Computed values

Crystal	Space group	Functional	Result
MnNiSi2	Cm, monoclinic	r²SCAN	n(Mn 3d) per atom summed over filled states 6.2; centre of gravity of the occupied Mn 3d states with respect to the Fermi energy -2.09 eV; n(Ni 3d) per atom summed over filled states 8.9; centre of gravity of the occupied Ni 3d states with respect to the Fermi energy -2.84 eV; n(Si 3p) per atom summed over filled states 2.9; centre of gravity of the occupied Si 3p states with respect to the Fermi energy -5.32 eV
In4PdPt2	R-3m, rhombohedral	r²SCAN	n(Pd 4d) per atom summed over filled states 9.3; centre of gravity of the occupied Pd 4d states with respect to the Fermi energy -2.87 eV; n(Pt 5d) per atom summed over filled states 9.1; centre of gravity of the occupied Pt 5d states with respect to the Fermi energy -3.30 eV; n(In 5s) per atom summed over filled states 1.2; centre of gravity of the occupied In 5s states with respect to the Fermi energy -5.52 eV
Sr2Y2Si2O	I4/mmm	r²SCAN	n(Y 4d) per atom summed over filled states 1.8; centre of gravity of the occupied Y 4d states with respect to the Fermi energy -3.06 eV; n(Si 3p) per atom summed over filled states 3.8; centre of gravity of the occupied Si 3p states with respect to the Fermi energy -1.52 eV; n(O 2p) per atom summed over filled states 5.0; centre of gravity of the occupied O 2p states with respect to the Fermi energy -5.57 eV
Hf6Sb2Sn	P-62m, hexagonal	r²SCAN	n(Hf 5d) per atom summed over filled states 3.2; centre of gravity of the occupied Hf 5d states with respect to the Fermi energy -2.22 eV; n(Sn 5s) per atom summed over filled states 1.2; centre of gravity of the occupied Sn 5s states with respect to the Fermi energy -8.89 eV; n(Sn 5p) per atom summed over filled states 3.0; centre of gravity of the occupied Sn 5p states with respect to the Fermi energy -3.58 eV
Zr2NbGe6	C222	r²SCAN	n(Ge 4p) per atom summed over filled states 2.6; centre of gravity of the occupied Ge 4p states with respect to the Fermi energy -3.20 eV
RbK2Au3P2	R-3m	r²SCAN+rVV10	n(Rb 4p) per atom summed over filled states 6.0; DOS-weighted average of E − E_VBM over occupied Rb 4p states -11.97 eV; n(K 3p) per atom summed over filled states 6.0; DOS-weighted average of E − E_VBM over occupied K 3p states -14.44 eV; n(Au 5d) per atom summed over filled states 9.7; DOS-weighted average of E − E_VBM over occupied Au 5d states -3.86 eV
BiGeMnO5	C2/c, monoclinic	r²SCAN+U	n(Bi 6s) per atom summed over filled states 1.8; DOS-weighted average of E − E_VBM over occupied Bi 6s states -8.27 eV; n(Bi 6p) per atom summed over filled states 1.2; DOS-weighted average of E − E_VBM over occupied Bi 6p states -3.89 eV; n(Mn 3d) per atom summed over filled states 4.9; DOS-weighted average of E − E_VBM over occupied Mn 3d states -3.16 eV
Sc2Co2In	Immm	r²SCAN	n(In 5p) per atom summed over filled states 2.7; centre of gravity of the occupied In 5p states with respect to the Fermi energy -2.69 eV
Ba3As4	Fdd2	r²SCAN+rVV10	n(Ba 5p) per atom summed over filled states 6.0; DOS-weighted average of E − E_VBM over occupied Ba 5p states -13.26 eV; n(As 4s) per atom summed over filled states 1.8; DOS-weighted average of E − E_VBM over occupied As 4s states -9.98 eV; n(As 4p) per atom summed over filled states 4.2; DOS-weighted average of E − E_VBM over occupied As 4p states -2.02 eV
BeHP	C2/m, monoclinic	r²SCAN+rVV10	n(P 3p) per atom summed over filled states 3.6; DOS-weighted average of E − E_VBM over occupied P 3p states -3.43 eV; n(H 1s) per atom summed over filled states 0.9; DOS-weighted average of E − E_VBM over occupied H 1s states -6.36 eV
Ba3NaS6U	R-3c, rhombohedral	r²SCAN+rVV10	n(Ba 5p) per atom summed over filled states 6.0; DOS-weighted average of E − E_VBM over occupied Ba 5p states -12.31 eV; n(U 6d) per atom summed over filled states 2.8; n(U 5f) per atom summed over filled states 2.9; DOS-weighted average of E − E_VBM over occupied U 5f states -0.93 eV; n(S 3p) per atom summed over filled states 5.0
RbAlP2O7	P-1	r²SCAN	n(Rb 4p) per atom summed over filled states 6.0; DOS-weighted average of E − E_VBM over occupied Rb 4p states -8.50 eV; n(Al 3p) per atom summed over filled states 0.8; DOS-weighted average of E − E_VBM over occupied Al 3p states -5.66 eV; n(P 3p) per atom summed over filled states 1.1; DOS-weighted average of E − E_VBM over occupied P 3p states -5.47 eV
B2NbNi2Ta	Amm2, orthorhombic	r²SCAN	n(Ta 5d) per atom summed over filled states 4.0; centre of gravity of the occupied Ta 5d states with respect to the Fermi energy -3.52 eV; n(Nb 4d) per atom summed over filled states 4.2; centre of gravity of the occupied Nb 4d states with respect to the Fermi energy -3.36 eV; n(Ni 3d) per atom summed over filled states 8.8; centre of gravity of the occupied Ni 3d states with respect to the Fermi energy -2.03 eV
Hf2ScZr	Imm2, orthorhombic	r²SCAN	n(Sc 3d) per atom summed over filled states 1.8; centre of gravity of the occupied Sc 3d states with respect to the Fermi energy -1.18 eV; n(Hf 5d) per atom summed over filled states 3.1; centre of gravity of the occupied Hf 5d states with respect to the Fermi energy -1.41 eV; n(Zr 4d) per atom summed over filled states 3.2; centre of gravity of the occupied Zr 4d states with respect to the Fermi energy -1.38 eV
NiO6RhSr3	R-3c, rhombohedral	r²SCAN+U	n(Ni 3d) per atom summed over filled states 8.2; DOS-weighted average of E − E_VBM over occupied Ni 3d states -3.82 eV; n(Rh 4d) per atom summed over filled states 7.0; DOS-weighted average of E − E_VBM over occupied Rh 4d states -3.44 eV; n(O 2p) per atom summed over filled states 5.2; DOS-weighted average of E − E_VBM over occupied O 2p states -3.02 eV
CdLi2O12P4	Pnma, orthorhombic	r²SCAN	n(Cd 4d) per atom summed over filled states 10; DOS-weighted average of E − E_VBM over occupied Cd 4d states -5.28 eV; n(P 3p) per atom summed over filled states 1.1; DOS-weighted average of E − E_VBM over occupied P 3p states -5.56 eV; n(O 2p) per atom summed over filled states 5.1; DOS-weighted average of E − E_VBM over occupied O 2p states -2.74 eV
AgCo2La4	Cmcm, orthorhombic	r²SCAN	n(Ag 4d) per atom summed over filled states 9.8; centre of gravity of the occupied Ag 4d states with respect to the Fermi energy -5.11 eV
FOSc	Pmmn, orthorhombic	r²SCAN+rVV10	n(Sc 3d) per atom summed over filled states 1.1; DOS-weighted average of E − E_VBM over occupied Sc 3d states -2.81 eV; n(O 2p) per atom summed over filled states 5.0; DOS-weighted average of E − E_VBM over occupied O 2p states -1.74 eV; n(F 2p) per atom summed over filled states 5.6; DOS-weighted average of E − E_VBM over occupied F 2p states -3.76 eV
KLi6IrO6	R-3m	r²SCAN	n(K 3p) per atom summed over filled states 5.9; DOS-weighted average of E − E_VBM over occupied K 3p states -14.18 eV; n(Ir 5d) per atom summed over filled states 6.4; DOS-weighted average of E − E_VBM over occupied Ir 5d states -4.46 eV; n(O 2p) per atom summed over filled states 5.2; DOS-weighted average of E − E_VBM over occupied O 2p states -3.36 eV
Pd6Au2Ga	P42/mnm	r²SCAN	n(Pd 4d) per atom summed over filled states 9.4; centre of gravity of the occupied Pd 4d states with respect to the Fermi energy -2.33 eV; n(Au 5d) per atom summed over filled states 9.7; centre of gravity of the occupied Au 5d states with respect to the Fermi energy -4.13 eV; n(Ga 4s) per atom summed over filled states 1.2; centre of gravity of the occupied Ga 4s states with respect to the Fermi energy -6.99 eV
Mg6ZnSb	Amm2	r²SCAN	n(Zn 3d) per atom summed over filled states 10; centre of gravity of the occupied Zn 3d states with respect to the Fermi energy -7.50 eV; n(Sb 5s) per atom summed over filled states 1.9; centre of gravity of the occupied Sb 5s states with respect to the Fermi energy -9.75 eV; n(Sb 5p) per atom summed over filled states 4.7; centre of gravity of the occupied Sb 5p states with respect to the Fermi energy -3.40 eV
GaRuY2	P4/mmm, tetragonal	r²SCAN	n(Ga 4p) per atom summed over filled states 2.3; centre of gravity of the occupied Ga 4p states with respect to the Fermi energy -1.96 eV
Ag2Bi2S3Se	Imm2, orthorhombic	r²SCAN	n(Ag 4d) per atom summed over filled states 9.9; DOS-weighted average of E − E_VBM over occupied Ag 4d states -3.37 eV; n(Bi 6s) per atom summed over filled states 1.9; DOS-weighted average of E − E_VBM over occupied Bi 6s states -10.92 eV; n(Bi 6p) per atom summed over filled states 2.2; n(Se 4p) per atom summed over filled states 4.7
O3TeY3	R-3, rhombohedral	r²SCAN	n(Y 4d) per atom summed over filled states 1.4; DOS-weighted average of E − E_VBM over occupied Y 4d states -4.95 eV; n(O 2p) per atom summed over filled states 4.9; DOS-weighted average of E − E_VBM over occupied O 2p states -5.61 eV; n(Te 5s) per atom summed over filled states 1.6; DOS-weighted average of E − E_VBM over occupied Te 5s states -12.12 eV
ClH4Tl	C2/m, monoclinic	r²SCAN+rVV10	n(Tl 6s) per atom summed over filled states 2.0; DOS-weighted average of E − E_VBM over occupied Tl 6s states -3.64 eV; n(Tl 6p) per atom summed over filled states 0.7; n(H 1s) per atom summed over filled states 1.0; DOS-weighted average of E − E_VBM over occupied H 1s states -5.58 eV; n(Cl 3p) per atom summed over filled states 5.5
Ba3In2O6Y	P-3m1, trigonal	r²SCAN	n(Ba 5p) per atom summed over filled states 5.9; centre of gravity of the occupied Ba 5p states with respect to the Fermi energy -12.20 eV; n(Y 4d) per atom summed over filled states 1.3; centre of gravity of the occupied Y 4d states with respect to the Fermi energy -2.92 eV; n(In 5s) per atom summed over filled states 1.0; centre of gravity of the occupied In 5s states with respect to the Fermi energy -3.82 eV
MnO6Ra2W	Fm-3m, cubic	r²SCAN+U	n(Mn 3d) per atom summed over filled states 5.2; DOS-weighted average of E − E_VBM over occupied Mn 3d states -2.08 eV; n(W 5d) per atom summed over filled states 3.0; DOS-weighted average of E − E_VBM over occupied W 5d states -4.44 eV; n(O 2p) per atom summed over filled states 5.1; DOS-weighted average of E − E_VBM over occupied O 2p states -2.59 eV
LiUF4	C2/c	r²SCAN+U	n(U 6d) per atom summed over filled states 0.9; DOS-weighted average of E − E_VBM over occupied U 6d states -7.60 eV; n(U 5f) per atom summed over filled states 3.2; DOS-weighted average of E − E_VBM over occupied U 5f states -0.09 eV; n(F 2p) per atom summed over filled states 5.6; DOS-weighted average of E − E_VBM over occupied F 2p states -6.88 eV
Sc2ZnGa9	P4/mmm	r²SCAN	n(Sc 3d) per atom summed over filled states 2.1; centre of gravity of the occupied Sc 3d states with respect to the Fermi energy -2.33 eV; n(Zn 3d) per atom summed over filled states 10; centre of gravity of the occupied Zn 3d states with respect to the Fermi energy -7.97 eV; n(Ga 4s) per atom summed over filled states 1.2; centre of gravity of the occupied Ga 4s states with respect to the Fermi energy -6.19 eV
YFeCo	Imma	r²SCAN	n(Y 4d) per atom summed over filled states 2.4; centre of gravity of the occupied Y 4d states with respect to the Fermi energy -2.22 eV; n(Fe 3d) per atom summed over filled states 6.7; centre of gravity of the occupied Fe 3d states with respect to the Fermi energy -2.65 eV; n(Co 3d) per atom summed over filled states 7.8; centre of gravity of the occupied Co 3d states with respect to the Fermi energy -2.26 eV
Sm3Os4Ge13	Pm-3n	r²SCAN	n(Sm 5d) per atom summed over filled states 2.2; centre of gravity of the occupied Sm 5d states with respect to the Fermi energy -3.11 eV; n(Os 5d) per atom summed over filled states 7.2; centre of gravity of the occupied Os 5d states with respect to the Fermi energy -2.77 eV; n(Ge 4s) per atom summed over filled states 1.5; centre of gravity of the occupied Ge 4s states with respect to the Fermi energy -8.51 eV
InNiTh	P-62m, hexagonal	r²SCAN	n(Th 6d) per atom summed over filled states 2.9; centre of gravity of the occupied Th 6d states with respect to the Fermi energy -2.37 eV; n(Th 5f) per atom summed over filled states 0.5; centre of gravity of the occupied Th 5f states with respect to the Fermi energy -1.45 eV; n(Ni 3d) per atom summed over filled states 8.8; centre of gravity of the occupied Ni 3d states with respect to the Fermi energy -2.00 eV